{"formula": "aluminum nitride (AlN)", "case": "(Si_{Al}–v_{N}) defect complex, charge -1, spin 1/2, about Cs symmetry, nucleus: N with 1 Si at 1.87 Å and 3 Al at 1.90 to 1.93 Å, 4.13 Å from the atom with the most spin, mean of 2 alike", "xc": "DD-PBE0 on HSE06 geometries", "¹⁴N Fermi contact hyperfine constant [MHz]": 8.76, "axial part b of the ¹⁴N hyperfine interaction (A∥ = a_iso + 2b) [MHz]": 0.79, "CQ(¹⁴N) [MHz]": 1.00, "spin density integrated over the atom's Voronoi cell [electrons]": 0.018}